Calculated properties

## amorphous InGaZnO4, O atom (bonded to 2 In and 1 Ga; 3.07 Å from the defect) at interstitial H (charge -1; as a hydroxyl; nearest metals Ga at 2.6 Å, Ga at 2.7 Å, In at 2.9 Å, Ga at 3.0 Å and Ga at 3.4 Å)
r²SCAN results
remark: such values missed their lab check; a learned potential made the glass; metals trap two of the electrons, and in HSE06 such forms are almost never as stable as charge +1; includes a lasting rearrangement of the glass
nuclear quadrupole coupling constant C_Q of ¹⁷O: 5.16 MHz
asymmetry parameter of the nuclear quadrupole interaction: 0.51

## Ru(0001) covered by a quarter monolayer of hcp-hollow O in a (2×2) structure, band of the C-H stretch of CH3 bonded to N (the highest in wavenumber of 3 such; 3 modes per cell) at the reacting site after the step Ti(NMe2)4 → Ti(NMe2)3* + NMe2*, cell covering 1.0 square nanometres
GGA-PBEsol results
remark: the product may have lower forms
average length of the bonds undergoing the stretching vibration: 1.109 Å

## clean wurtzite ZnO(10-10) surface, reaction N2H4 → NHNH2* + H* (dissociative adsorption), cell cross-section 1.34 nm² parallel to the surface
RPBE//r²SCAN+rVV10 results
remark: r2SCAN+rVV10 missed its lab check on barriers; a lower path may exist
activation barrier relative to the adsorbed state: 0.65 eV
TS energy vs. separated reactants: -0.44 eV
reverse activation energy: 0.51 eV

## a-Ga-Zn-O (cation ratio Ga:Zn = 1:2), Ga atom (bonded to 5 O; 3.10 Å from the defect) at an O vacancy (charge 0; the missing O was bonded to 3 Ga and 1 Zn; nearest metals Ga at 1.6 Å, Ga at 1.7 Å, Ga at 2.1 Å, Zn at 2.4 Å and Ga at 3.1 Å)
r²SCAN results
remark: not checked against measurements; a learned potential made the glass; with the core hole its sign may differ
initial-state ΔBE(Ga 1s) vs. the Ga mean in the defect-free film: -0.03 eV
Ga 1s binding energy shift in the initial-state approximation, relative to the same atom without the defect: -0.06 eV

## SrTiO3 glass, reaction Ti-O + H2 → Ti-H + H-O of one molecule with one Ti-O bond, at one 1.84 Å bond picked for a low product, with the attacked Ti bonded to 5 O, and the leaving O to 1 Ti and 4 Sr at angles of 89°, 95°, 105° and 159° to the bond
PBE0-D3(BJ) on r²SCAN+rVV10 geometries results
remark: the same calculation in r2SCAN+rVV10 missed its lab check on reaction energies; a learned potential made the glass; other bonds change too; the search is unsure in glasses with a metal; reducing the cations instead may be far more favourable; the attacked bond doesn't fully break
E(product) − E(empty glass) − E(free molecule): -0.10 eV

## thermal ALD of TaSi2 on Si-terminated TaSi2(10-12) from TaH3Cp2, then SiH3CH3, doses: 10 Pa for 2 s then 100 Pa for 10 s, with 5 s purges
a mean-field microkinetic model on RPBE//rev-vdW-DF2 (worse than guessing on published processes) results
remark: this model missed its lab check; the model has no sink for the precursor's carbon, so any that stays limits growth; saturation is unsure, as dense layers rebuild the surface; no growth of TaSi2, with solid SiC favoured; that may be false, as this functional puts deposition too far uphill
net areal density of Si atoms added per cycle at 300 °C: 0.00 atoms/nm²
net areal density of Ta atoms added per cycle at 300 °C: 0.00 atoms/nm²
net areal density of Si atoms added per cycle at 400 °C: 0.00 atoms/nm²
net areal density of Ta atoms added per cycle at 400 °C: 0.00 atoms/nm²

## Si-Si cleavage by NH2O⁻(aq) in silicon modeled as the SiH3-SiH3 cluster, 3 additional explicit water molecules, 1 M etchant, associative mechanism
LC-ωPBE-D3(BJ)/SMD//B3LYP-D4 results
remark: this method missed its lab check
Gibbs free energy of activation ΔG‡ at 25 °C for the greatest climb from the reactants or any previously reached minimum: 60.6 kJ/mol
lg(k/s⁻¹) per bond from Eyring theory at 25 °C and c(etchant) = 1 mol/L: 2.2

## orthorhombic disilicon dinitride oxide (Si2N2O) [Cmc2_1], chromium substitutional on silicon, μ_tot(q = -3) = 3 μB, μ_tot(q = -4) = 4 μB
r²SCAN results
remark: one charge is never the lowest (negative U); the same atoms are lower as another defect; the spin is unsure; an unsure charge correction; one charge would lose its carrier to a band; such barriers missed their lab check, and real ones can be far lower
classical barrier to electron trapping by the defect in charge state -3, from configuration-coordinate curves: 0.20 eV
Marcus electron-capture barrier, q = -3: 0.20 eV

## the aqueous cleavage of the Si-Si bond of SiF2-Si on an edge of a ten-atom cage cut from silicon and capped with H, as on a (100) face (a cluster model of silicon) by OH⁻ with N(CH3)4⁺, 3 further explicit waters, etchant at 1 mol/L, its parts already together, an alternative to the lowest path found, associative path
PBE0-D3(BJ)/SMD//B3LYP-D4 results
remark: this method missed its lab check; rough, as a constrained structure stands in for a saddle
Gibbs free energy of activation ΔG‡ at 25 °C for the greatest climb from the reactants or any previously reached minimum: 47.2 kJ/mol

## Ge-O bond breaking by HF(aq) in GeO2 modeled as a Ge(OH)3-OGe(OH)3 cluster, 2 additional explicit water molecules, 1 M etchant, associative mechanism
ωB97M-V/SMD//B3LYP-D4 results
remark: this method missed its lab check
gas-phase electronic contribution to the activation free energy at 25 °C: -71.5 kJ/mol
continuum solvation contribution to the Gibbs energy of activation at 25 °C: 39.7 kJ/mol
ZPE correction to the activation free energy at 25 °C: 11.7 kJ/mol
thermal enthalpy part of the Gibbs energy barrier at 25 °C: -6.8 kJ/mol
−TΔS‡ at 25 °C: 67.1 kJ/mol

## monoclinic tungstia (WO3) [P2_1/c], bismuth substitutional on tungsten
DD-RSH-CAM results
remark: spin-orbit coupling matters here, and is left out; this method missed its lab check
(+3/0) CTL above the VBM: 1.53 eV
(+3/0) CTL below the CBM: 2.33 eV
(0/−1) CTL above the VBM: 1.69 eV
(0/−1) CTL below the CBM: 2.17 eV
(−1/−3) CTL above the VBM: 3.02 eV
(−1/−3) CTL below the CBM: 0.84 eV

## cadmium(II) telluride (CdTe), rhenium substitutional on cadmium, μ_tot(q = +2) = 1 μB, μ_tot(q = +1) = 0 μB
DD-r²SCAN results
remark: such barriers missed their lab check, and real ones can be far lower
classical barrier to electron trapping by the defect in charge state +2, from configuration-coordinate curves: 1.43 eV
Marcus electron-capture barrier, q = +2: 1.94 eV
classical thermal barrier for hole capture from the 1D configuration-coordinate model, starting charge state +1: 0.12 eV
Marcus hole-capture barrier, q = +1: 0.09 eV

## the reaction CH3CC* → CH2CC* + H* on Al-terminated D023-ZrAl3(110)
rev-vdW-DF2 results
remark: this method missed its lab check
barrier height from the adsorbed reactant to the transition state: 1.10 eV

## amorphous Si3N4 with 4.3 NH2 and 4.3 NH per nm², etch step (*N)SiF3 + HCl(g) → *NH + SiClF3(g) (HCl breaking the last Si-N back bond; once the site has reacted with 2 HF), at the Si that starts bonded to F at 1.57, F at 1.58, F at 1.59 and N at 1.68 Å, whose 1.68 Å bond breaks, 1.16 nm² cell
HSE06-D3(BJ)//r²SCAN+rVV10 results
remark: not checked against measurements; its edge-sharing tetrahedra may be unusually reactive; one patch of a glass that a learned potential made; one site of one small amorphous model; the reference surface relaxed to a lower form; the surface is metastable, as it has a lower form
relative energy of the separated products (separated reactants = 0): 0.19 eV
ΔE (separated reactants → adsorbed products): -0.06 eV

## tellurium-doped 2H-WS2 (P63/mmc) at a doping concentration of 2.3×10²¹ cm⁻³ (6.25% of S sites), bulk layered material, ordered neutral dopants, lattice constants fixed at pristine r2SCAN+rVV10 values, SOC neglected
HSE06 on r²SCAN+rVV10 geometries results
remark: not checked against measurements
energy of the lowest split conduction-band-edge level in the doped crystal relative to the undoped edge: -0.136 eV
spectral weight of the lowest sublevel of the split CBM: 48 %
doping-induced shift of the second-lowest level of the split conduction band edge: -0.033 eV
spectral weight carried by the second-lowest level arising from the conduction-band-edge splitting: 32 %
energy shift due to doping of the third-lowest-lying level of the split conduction band bottom: 0.021 eV
spectral weight of the third-lowest split conduction-band-edge level: 16 %

## amorphous indium gallium zinc oxide with an atomic ratio of In:Ga:Zn = 4:1:1, O atom (bonded to 2 In and 1 Ga at 1.85 to 2.13 Å), pristine structure from quench run 7
r²SCAN with semicore states results
remark: such values missed their lab check; a learned potential made the glass
nuclear quadrupole coupling constant C_Q of ¹⁷O: 5.11 MHz